the aqueous cleavage of the Si-O bond of SiF3-OB(OH)2 (a cluster model of borosilicate glass) by HF2⁻, 3 further explicit waters, etchant at 1 mol/L, associative path by ωB97M-V/C-PCM//B3LYP-D4 (remark: this method missed its lab check) => ΔG(TS4) vs. separated reactants (Si-O breaks, H transfer, 25 °C) -8.6 kJ mol⁻¹, ΔG(separated reactants → product complex) at 25 °C -58.9 kJ mol⁻¹
aqueous cleavage of the Si-N bond of Si(NH2)2F-NHSiH3 (a cluster model of silicon nitride) by water (helped by acetic acid), associative pathway, 3 additional explicit waters, etchant concentration 1 mol/L by ωB97M-V/SMD//B3LYP-D4 (remark: this method missed its lab check) => Gibbs free energy of the fourth transition state (Si-N bond cleavage) relative to the separated reactants at 25 °C -8.5 kJ mol⁻¹, ΔG(separated reactants → product complex) at 25 °C -80.0 kJ mol⁻¹
aqueous Si–N bond cleavage in Si(NH₂)₃-NHSiH₃ (Si3N4 cluster model) by H2O with the assistance of H₂SO₄, 3 extra explicit H2O, [preassociated etchant] = 1 M, associative mechanism by ωB97M-V/C-PCM//B3LYP-D4 (remark: this method missed its lab check) => Gibbs energy change from the isolated reactants to the fourth transition state (silicon–oxygen bond formation) at 25 °C -67.2 kJ mol⁻¹, relative Gibbs energy of intermediate 4 (adduct, 25 °C, separated reactants taken as zero) -94.5 kJ mol⁻¹, Gibbs free energy at 25 °C of adduct intermediate Int5 referenced to the infinitely separated reactants -113.7 kJ mol⁻¹, ΔG(INT6) vs. separated reactants (adduct, 25 °C) -128.5 kJ mol⁻¹, Gibbs energy of the seventh transition state relative to the separated reactants (Si-N breaks, 25 °C) -94.9 kJ/mol, ΔG(separated reactants → product complex) at 25 °C -124.9 kJ mol⁻¹
aqueous Ge-Sn scission with HF as the etching species (GeF₃-SnH₃ cluster for GeSn), associative pathway, 3 additional explicit waters, etchant concentration 1 mol/L by PBE0-D3(BJ)/SMD//B3LYP-D4 (remark: this method missed its lab check; in ωB97M-V/SMD it lies below a neighboring minimum, so is no barrier from that side) => Gibbs free energy of the fourth transition state (H transfer) relative to the separated reactants at 25 °C 165.8 kJ mol⁻¹, G_rel (TS5, H transfer, 25 °C, zero at separated reactants) 160.5 kJ mol⁻¹
the aqueous cleavage of the Si-Ge bond of SiF3-GeH3 (a cluster model of SiGe) by F⁻, 3 further explicit waters, etchant at 1 mol/L, associative path by PBE0-D3(BJ)/SMD//B3LYP-D4 (remark: this method missed its lab check) => Gibbs free energy of the fourth transition state (2 H transfers) relative to the separated reactants at 25 °C 7.2 kJ mol⁻¹, ΔG(separated reactants → product complex) at 25 °C -99.3 kJ mol⁻¹
the aqueous cleavage of the Si-O bond of Si(OH)F2-OSiH3 (a cluster model of SiO2) by F⁻ with NH4⁺, 3 further explicit waters, etchant at 1 mol/L, its parts already together, associative path by DLPNO-CCSD(T)/CBS//B3LYP-D4 plus ωB97M-V/SMD solvation (remark: this method missed its lab check; the vibrations don't confirm a saddle) => Gibbs free energy of the fourth transition state (Si-O bond cleavage) relative to the separated reactants at 25 °C 43.4 kJ mol⁻¹
H₃PO₄-mediated hydrolytic scission of the Si–O bond in aqueous Si(OH)₃-OGa(OH)₂(H₂O) (a molecular model of gallium silicate), associative pathway, 3 additional explicit waters, etchant concentration 1 mol/L by ωB97M-V/C-PCM//B3LYP-D4 (remark: this method missed its lab check; includes the metal's uptake of water; the metal may hold too few waters; forms with a further bridge, which can be much lower, were left out) => Gibbs free energy of the fourth transition state (Si-O bond cleavage) relative to the separated reactants at 25 °C 61.7 kJ mol⁻¹, ΔG(separated reactants → product complex) at 25 °C 7.3 kJ mol⁻¹
aqueous cleavage of the Si-N bond of SiF3-NHSiH3 (a cluster model of silicon nitride) by water (helped by NH4⁺), associative pathway, 3 additional explicit waters, etchant concentration 1 mol/L by ωB97M-V/C-PCM//B3LYP-D4 (remark: this method missed its lab check; no saddle was found, so a constrained structure stands in for it) => Gibbs free energy of the fourth transition state (Si-N bond cleavage) relative to the separated reactants at 25 °C 12.5 kJ mol⁻¹
Ge–Si bond oxidation by aqueous H₂O₂/HF in the Ge(SiH₃)(OH)₂-SiH₃ cluster model of SiGe, microsolvated by 3 additional waters, 1 M etchant with its components preassociated, oxidation via a stepwise route by ωB97M-V/C-PCM//B3LYP-D4 (remark: this method missed its lab check; no saddle was found, so a constrained structure stands in for it) => Gibbs energy change from the isolated reactants to the fourth transition state (silicon–oxygen bond formation) at 25 °C 14.1 kJ mol⁻¹
aqueous Si–N bond cleavage in Si(NH₂)₃-NHSi(NH₂)₃ (Si3N4 cluster model) by H2O with the assistance of H₃PO₄, associative pathway, 3 additional explicit waters, etchant concentration 1 mol/L by PBE0-D3(BJ)/SMD//B3LYP-D4 (remark: this method missed its lab check) => Gibbs free energy of the fourth transition state (Si-N bond cleavage) relative to the separated reactants at 25 °C -50.7 kJ mol⁻¹, ΔG(separated reactants → product complex) at 25 °C -121.2 kJ mol⁻¹
aqueous cleavage of the Si-O bond of SiF3-OPO(OH)2 (a cluster model of phosphosilicate glass) by F⁻, associative pathway, 3 additional explicit waters, etchant concentration 1 mol/L by ωB97M-V/SMD//B3LYP-D4 (remark: this method missed its lab check) => Gibbs energy of the fourth transition state relative to the separated reactants (Si-O breaks and 2 H transfers, 25 °C) -56.5 kJ/mol, ΔG(separated reactants → product complex) at 25 °C -83.3 kJ mol⁻¹
aqueous-phase Si–N bond breaking by H₃PO₄ in silicon nitride modeled by the Si(NH₂)₂F-NHSiH₃ cluster, 1 further explicit water, etchant at 1 mol/L, associative path by ωB97M-V/C-PCM//B3LYP-D4 (remark: this method missed its lab check; in ωB97M-V/SMD it lies below a neighboring minimum, so is no barrier from that side) => Gibbs free energy of the fourth transition state (H transfer) relative to the separated reactants at 25 °C -67.8 kJ mol⁻¹, G_rel (TS5, H transfer, 25 °C, zero at separated reactants) -70.7 kJ mol⁻¹
the aqueous cleavage of the Si-N bond of Si(NH2)2(OH)-NHSiH3 (a cluster model of silicon nitride) by NH2OH (by its O), 3 further explicit waters, etchant at 1 mol/L, associative path by LC-ωPBE-D3(BJ)/SMD//B3LYP-D4 (remark: this method missed its lab check) => Gibbs free energy of the fourth transition state (Si-N bond cleavage) relative to the separated reactants at 25 °C 40.1 kJ mol⁻¹, ΔG(separated reactants → product complex) at 25 °C -26.6 kJ mol⁻¹
aqueous-phase indium–arsenic bond oxidation of In(OH)₂(H₂O)-AsH₂ (a model cluster for InAs) with H₂O₂ as the oxidizing agent and H₃O⁺ present, microsolvated by 3 additional waters, 1 M etchant with its components preassociated, oxidation via a stepwise route by ωB97M-V/C-PCM//B3LYP-D4 (remark: this method missed its lab check; the vibrations don't confirm a saddle; includes the metal's uptake of water; the metal may hold too few waters) => Gibbs free energy of the fourth transition state (In-As bond cleavage) relative to the separated reactants at 25 °C -314.5 kJ mol⁻¹
aqueous Si–N bond cleavage in SiF₃-N(SiH₃)₂ (Si3N4 cluster model) by H2O with the assistance of HF, associative pathway, 3 additional explicit waters, etchant concentration 1 mol/L by ωB97M-V/SMD//B3LYP-D4 (remark: this method missed its lab check; in ωB97M-V/SMD it lies below a neighboring minimum, so is no barrier from that side) => Gibbs free energy of the fourth transition state (H transfer) relative to the separated reactants at 25 °C -24.7 kJ mol⁻¹
aqueous Si-O scission with H₂F₃⁻ as the etching species (SiF₃-OSi(OH)₃ cluster for SiO₂), associative pathway, 3 additional explicit waters, etchant concentration 1 mol/L by ωB97M-V/SMD//B3LYP-D4 (remark: this method missed its lab check) => ΔG(TS4) vs. separated reactants (Si-O breaks, H transfer, 25 °C) -30.3 kJ mol⁻¹, ΔG(separated reactants → product complex) at 25 °C -67.0 kJ mol⁻¹